DFT (PBEsol) predicts that rhombohedral GaYN2 [R3m, no. 160] has a lowest zone-centre optic mode frequency (negative when imaginary) of 96.08 1/cm, a one-third of the trace of the high-frequency dielectric tensor of 7.535 and a long-wavelength refractive index n_∞ averaged over polarisation directions of 2.745.
DFT (PBEsol) predicts that trigonal Al2Cu [P-3m1, no. 164] has a lowest zone-centre optic mode frequency (negative when imaginary) of 161.5 1/cm.
MACE-MPA-0 (machine-learned potential) predicts that cubic CoZnAl [F-43m, no. 216] has a lowest zone-centre optic mode frequency (negative when imaginary) of 192.7 1/cm.
DFT (PBEsol) predicts that tetragonal Ca2ZnO2Cl2 [I4/mmm, no. 139] has a lowest zone-centre optic mode frequency (negative when imaginary) of 99.99 1/cm.
PET-OMat-S+D3(BJ) (machine-learned potential) gives hexagonal TiGeC2 [P6_3mc, no. 186] a lowest zone-centre optic mode frequency (negative when imaginary) of 77.14 1/cm.
PET-MAD-S 1.6 (machine-learned potential) gives rhombohedral InGa2Al2Sb5 [R3m, no. 160] a lowest zone-centre optic mode frequency (negative when imaginary) of 30.34 1/cm.
GFN1-xTB (tight binding) gives tetragonal GeSi3 [P-4m2, no. 115] (+3% biaxial strain in the (100) plane, other dimensions held) a lowest zone-centre optic mode frequency (negative when imaginary) of 110.4 1/cm.
MACE-MPA-0 (machine-learned potential) predicts that monoclinic SnGe4Se5 [Cm, no. 8] has a lowest zone-centre optic mode frequency (negative when imaginary) of 44.34 1/cm.
MACE-MPA-0 (machine-learned potential) gives cubic Al4AsP3 [P-43m, no. 215] a lowest zone-centre optic mode frequency (negative when imaginary) of 125.7 1/cm.
PET-OMat-S (machine-learned potential) predicts that monoclinic CoNiAu2Sn4 [P2/m, no. 10] has a lowest zone-centre optic mode frequency (negative when imaginary) of 56.03 1/cm.
DFT (PBEsol) predicts that monoclinic CaMgZn4As4 [P2/m, no. 10] has a lowest zone-centre optic mode frequency (negative when imaginary) of 59.59 1/cm.
DFT (PBE) gives PtP2 [C2/c] a lowest zone-centre optic mode frequency (negative when imaginary) of 99.23 1/cm.
PET-OMat-S (machine-learned potential) predicts that tetragonal In2PAs [P-4m2, no. 115] (+2.25% uniaxial strain along [001]) has a lowest zone-centre optic mode frequency (negative when imaginary) of 59.78 1/cm.
DFT (PBEsol) predicts that tetragonal Al4PAs2Sb [I-42m, no. 121] has a lowest zone-centre optic mode frequency (negative when imaginary) of 84.31 1/cm.
PET-OMat-S+D3(BJ) (machine-learned potential) predicts that trigonal GaAlNP [P3m1, no. 156] (-3% biaxial strain in the (0001) plane) has a lowest zone-centre optic mode frequency (negative when imaginary) of 74.55 1/cm.
DFT (PBE) gives tetragonal hafnium silicate [P-42_1m, no. 113] (on the lattice of HfTiO4) a lowest zone-centre optic mode frequency (negative when imaginary) of -285.6 1/cm, a one-third of the trace of the high-frequency dielectric tensor of 4.431, a long-wavelength refractive index n_∞ averaged over polarisation directions of 2.105 and a n_e − n_o of 0.124. In the lab, unstrained HfSiO4 (phase not stated) shows an electronic permittivity of 3.8.